DFT results

r2SCAN's bands and phonons, by Fröhlich's formula predicts that AgAl3As2Se2 (space group P-4m2, No. 115) has a Fröhlich coupling α of the more strongly coupled carrier, with r2SCAN's phonons of 0.6.